InAs in #216, under uniaxial strain perpendicular to (110), in-plane lattice parameters fixed by r2SCAN -> volume change (at 1.2% tensile strain) 1.2 %, volume change (at 3% tensile strain) 3.0 %, volume change (at 6% tensile strain) 6.0 %, volume change (at 9% tensile strain) 9.0 %, volume change (at 12% tensile strain) 12.0 %, volume change (at 15% tensile strain) 15.0 %
one fluorine atom introduced into the amorphous W2C structure, single cell, lowest-energy site, W neighbors at 2.22, 2.22, 2.31 and 2.49 Å by r2SCAN (remark: a most stable site has a host atom moved to another place, and a lower one may have been missed; a learned potential made the glass) -> Bader charge of F -0.79 e, rough partial volume of F 5.7 Å³, largest displacement of a host atom (one of W) 1.54 Å
amorphous ternary oxide containing gallium and zinc in a mole ratio of 1 to 5, Zn atom (bonded to 4 O; 3.59 Å from the defect) at an O vacancy (charge 0; the missing O was bonded to 4 Zn; nearest metals Zn at 1.5 Å, Zn at 1.7 Å, Zn at 2.4 Å, Zn at 2.9 Å and Zn at 3.0 Å) by LAK on r²SCAN geometries (remark: such values missed their lab check; a learned potential made the glass; includes a lasting rearrangement of the glass) -> quadrupole coupling C_Q of ⁶⁷Zn -13.4 MHz
(0001)-oriented hexagonal La2O3 with a hydroxylated surface carrying 10.0 OH sites per nm², surface O atom (bonded to 2 H and 2 La; donating 2 H bonds to O; 0.3 Å above the adsorbate-free surface's top heavy atom) beside reacted HBr (split into Br (on La) and H (on O)), surface coverage 0.83 nm⁻² by HSE06 ΔSCF on r²SCAN+rVV10 geometries (remark: its lab check passed, but had no case like this; one of several forms of this termination; the surface is metastable, as it has a lower form; the substrate's O line converged slowly; other products may be lower; a little less sure, as it converged slowly) -> core-level O 1s binding-energy shift (relative to the substrate's own line) 4.19 eV
gas-phase reaction HfCl4 + SiH3OSiOSiH3 → Hf(SiCl(OSiH3)2)Cl3, second reactant: a molecular model of a twofold Si, which is a silylene; surface modeled: silica by transition-state theory with Eckart tunneling on ωB97M-V//ωB97X-D3(BJ) (remark: not checked against measurements; overstated, as the saddle lies below the reactants) -> log10 of the rate constant in cm³ molecule⁻¹ s⁻¹ (100 °C, high-pressure limit) -11.0, log10 of the rate constant in cm³ molecule⁻¹ s⁻¹ (200 °C, high-pressure limit) -11.9
bare monoclinic HfO2(-111), Cl atom (bonded to Mo; 4.0 Å above the adsorbate-free surface's top heavy atom) of intact adsorbed MoOCl4, coverage 0.76 per nm² by HSE06 ΔSCF on r²SCAN+rVV10 geometries (remark: its lab check passed, but had no case like this; less sure, as electrons probably drifted into a level that the hole pulls down) -> core-level Cl 2p3/2 binding energy (from the vacuum level of the adsorbate-free surface, calibrated to one measured line) 203.92 eV
the aqueous cleavage of the Si-O bond of Si(OH)F2-OH by water (helped by H3PO4), 3 further explicit waters, etchant at 1 mol/L, associative path by PBE0-D3(BJ)/SMD//B3LYP-D4 (remark: this method missed its lab check; a structure keeps a stray imaginary mode) -> Gibbs energy of the reactant complex relative to the separated reactants (25 °C) 4.2 kJ/mol, Gibbs energy of the second intermediate relative to the separated reactants (adduct, 25 °C) 34.8 kJ/mol
V monomer on Pd(111) by PBEsol (remark: the same calculation in r2SCAN+rVV10 missed its lab check on metal adatoms; functionals disagree on its spin) -> adsorption energy from the free atom (negative if bound) -5.389 eV
amorphous ternary oxide containing indium and zinc in a mole ratio of 5 to 1, In atom (with a share of the trapped electrons; neighbours O at 2.09, 2.10, 2.12 and 2.22 Å; nearest metal In at 2.90 Å; 1.9 Å from the defect) at an O vacancy (charge 0; the missing O was bonded to 4 In; nearest metals In at 1.9 Å, In at 1.9 Å, In at 2.3 Å, In at 2.4 Å and In at 3.8 Å) by HSE06 on r²SCAN geometries (remark: such values missed their lab check, which had only other elements; a learned potential made the glass; it may ionize in a larger cell) -> quadrupole coupling C_Q of ¹¹⁵In -83 MHz, field-gradient asymmetry η 0.81
gaseous IrOF4, name: tetrafluorooxoiridium by binary-encounter-Bethe (BEB) theory on G0W0 levels//ωB97X-D3(BJ) (remark: not checked against measurements) -> electron-impact ionization rate coefficient (Maxwellian electrons, kT = 2 eV) 4.4e-17 m³/s, electron-impact ionization rate coefficient (Maxwellian electrons, kT = 3 eV) 6.2e-16 m³/s, electron-impact ionization rate coefficient (Maxwellian electrons, kT = 5 eV) 6.3e-15 m³/s, electron-impact ionization rate coefficient (Maxwellian electrons, kT = 10 eV) 4.7e-14 m³/s
HfZrO4 in #7, scandium atom occupying a hafnium lattice site complexed with a nitrogen atom occupying an oxygen lattice site (ScHf–NO), polar orthorhombic phase, Hf and Zr in alternate (001) planes, charge +1, spin 1/2, on the O site with 2 Hf and 1 Zr at a mean 2.11 Å, about C1 symmetry, nucleus: N with 1 O at 1.39 Å, 1 Sc at 2.08 Å and 1 Zr at 2.21 Å, part of the defect and with the most spin by HSE06 -> net p spin on the atom (in its PAW sphere) 0.516 electrons
hydroxylated α-cristobalite SiO2(101) (single silanols, 4.9 OH/nm²), N atom (in C6H18N3O3Zr; bonded to 2 C and Zr; one of 3 alike) of the adsorbed product of the step O-Zr(NMe2)3* + O3 → O-Zr(NMe2)2(NMeCH2-OOOH)* (earlier: Zr(NMe2)4 binds at O-H and loses NMe2 as HNMe2), surface coverage 0.61 nm⁻² by r²SCAN ΔSCF on r²SCAN+rVV10 geometries (remark: not checked against measurements; the product may have lower forms) -> core-level N 1s binding-energy shift (relative to N bonded to 2 C and Zr in gaseous Zr(NMe2)4) 0.50 eV, initial-state part of the N 1s shift (relative to N bonded to 2 C and Zr in gaseous Zr(NMe2)4) 0.93 eV, final-state (screening) part of the N 1s shift (relative to N bonded to 2 C and Zr in gaseous Zr(NMe2)4) -0.43 eV
the aqueous cleavage of the Si-O bond of SiH3-OH by acid hydrolysis with H3O⁺, 3 further explicit waters, etchant at 1 mol/L, associative path by ωB97M-V/SMD//B3LYP-D4 (remark: this method missed its lab check; probably too high, as the hydronium must stay beside the bond) -> Gibbs energy barrier at 25 °C (largest rise from the reactants or any minimum reached first) 46.5 kJ/mol, log10 of the Eyring rate per bond in s⁻¹ (25 °C, 1 mol/L of etchant) 4.7, log10 of the second-order Eyring rate constant per bond in L mol⁻¹ s⁻¹ (25 °C, dilute limit) 4.7
amorphous ternary oxide containing indium and zinc in a mole ratio of 2 to 1, In atom (neighbours O at 2.06, 2.17, 2.17, 2.22 and 2.23 Å; H at 1.92 Å; nearest metal In at 2.97 Å; 1.92 Å from the defect) at interstitial H (charge -1; as H on metal; nearest metals In at 1.9 Å, In at 2.0 Å, In at 2.2 Å, In at 3.0 Å and Zn at 3.3 Å) by LAK ΔSCF on r²SCAN geometries (remark: not checked against measurements; a learned potential made the glass; usually not the lowest form at this charge; includes a lasting rearrangement of the glass; without the cell's charged background, about 0.2 eV higher per unit of positive charge) -> core-level In 3d binding-energy shift (relative to its element's mean in the defect-free film) -0.07 eV
In dangling-bond defect (two In–P back bonds, one In–O) in the interfacial region of Al2O3 on In-terminated InP(001), 0.5 Å into the InP from interface 1, the upper cation-terminated (001) face of InP against Al2O3, total charge +1, reaction: In-H → bare In + H in a nearby bond by r2SCAN (remark: one path at one site in one model; the bonds that change differ from those named; only H's modes are counted; not checked against measurements) -> zero-point correction to the forward barrier (with hydrogen) -0.048 eV, zero-point correction to the forward barrier (with deuterium) -0.034 eV, zero-point correction to the reverse barrier (with hydrogen) -0.081 eV, zero-point correction to the reverse barrier (with deuterium) -0.057 eV, zero-point correction to the reaction energy (with hydrogen) 0.032 eV, zero-point correction to the reaction energy (with deuterium) 0.023 eV
beta-Si3N4 in P63/m, Ir on Si's site, charge 0, spin 1/2, about Cs symmetry, nucleus: N with 3 Si at 1.72 Å, 4.41 Å from the atom with the most spin by HSE06 -> net p spin on the atom (in its PAW sphere) 0.010 electrons
amorphous Ga-Zn oxide (Ga:Zn = 2:1), O atom (bonded to 2 Ga and 2 Zn at 1.91 to 2.10 Å), defect-free, quenched sample 7 by LAK on r²SCAN geometries (remark: such values missed their lab check; a learned potential made the glass) -> quadrupole coupling C_Q of ¹⁷O 3.01 MHz
amorphous Ga2O3, O atom (bonded to 3 Ga; 3.80 Å from the defect) at interstitial H (charge -1; as H on metal; nearest metals Ga at 1.5 Å, Ga at 2.6 Å, Ga at 2.6 Å, Ga at 2.7 Å and Ga at 3.4 Å) by HSE06 on r²SCAN geometries (remark: such values missed their lab check; a learned potential made the glass; usually not the lowest form at this charge) -> quadrupole coupling C_Q of ¹⁷O 2.99 MHz
amorphous ternary oxide containing gallium and zinc in a mole ratio of 1 to 1, O atom (bonded to 1 Ga and 2 Zn; 3.39 Å from the defect) at interstitial H (charge -1; as a hydroxyl; nearest metals Zn at 2.5 Å, Ga at 2.6 Å, Ga at 2.6 Å, Zn at 2.7 Å and Zn at 2.9 Å) by r2SCAN (remark: such values missed their lab check; a learned potential made the glass; metals trap two of the electrons) -> quadrupole coupling C_Q of ¹⁷O 3.68 MHz, field-gradient asymmetry η 0.77
amorphous In-Ga-Zn-O (In:Ga:Zn = 5:1:3), O atom (bonded to 2 In, 1 Ga and 1 Zn; 2.86 Å from the defect) at interstitial H (charge -1; as a hydroxyl; nearest metals Ga at 2.3 Å, Zn at 2.4 Å, In at 2.7 Å, Zn at 2.8 Å and In at 2.9 Å) by HSE06 on r²SCAN geometries (remark: such values missed their lab check; a learned potential made the glass; it may ionize in a larger cell; metals trap two of the electrons, and in HSE06 such forms are almost never as stable as charge +1; includes a lasting rearrangement of the glass) -> quadrupole coupling C_Q of ¹⁷O 3.51 MHz
GaN, palladium atom occupying a gallium lattice site (PdGa), charge 0, spin 3/2, about C3v symmetry, nucleus: N with 3 Ga at 1.93 to 1.94 Å and 1 Pd at 2.09 Å, 2.09 Å from the atom with the most spin, mean of 4 alike by HSE06 -> principal ¹⁴N hyperfine value (smallest in size) 7.00 MHz, principal ¹⁴N hyperfine value (middle in size) 7.31 MHz, principal ¹⁴N hyperfine value (largest in size) 19.9 MHz, core-polarization part of the isotropic ¹⁴N hyperfine coupling -5.46 MHz
Si2H6* → SiH3SiH2* + H* step on Si-terminated t-MoSi2(112) at a (CH3)3CN precoverage of 2.4 nm⁻², slab cell with a surface area of 1.65 nm² by rev-vdW-DF2 (remark: this method missed its lab check on clean surfaces' barriers) -> activation barrier from the adsorbed reactant 0.77 eV, reverse activation barrier from the separately adsorbed products 1.57 eV, energy of the transition state relative to the gas-phase reactant 0.43 eV
reaction Rh(EtCp)(chd)* + O* → Rh(cyclo[CH2CHCHCHCHCH])(EtCp)* + OH* on Rh(100), chd: 1,3-cyclohexadiene by r²SCAN+rVV10//rev-vdW-DF2 (remark: the same calculation in rev-vdW-DF2 missed its lab check) -> activation barrier from the separately adsorbed reactants 1.76 eV
amorphous In-Ga-Zn oxide (In:Ga:Zn = 2:1:3), In atom (with a share of the trapped electrons; neighbours O at 2.10, 2.10 and 2.38 Å; nearest metal Zn at 2.64 Å; 1.61 Å from the defect) at an O vacancy (charge 0; the missing O was bonded to 2 In and 2 Zn; nearest metals In at 1.6 Å, Zn at 1.8 Å, In at 2.3 Å, Zn at 2.5 Å and Zn at 3.4 Å) by r²SCAN ΔSCF (remark: not checked against measurements; a learned potential made the glass) -> core-level In 3d binding-energy shift (relative to its element's mean in the defect-free film) -0.27 eV